Crystal & Symmetry & Functional & Density of states within about 0.4 eV of the Fermi level [states/eV per atom] \\
\hline
ordered NbS$_{1.25}$Se$_{0.75}$ & P3m1 & GFN1-xTB (tight binding) & 1.092 \\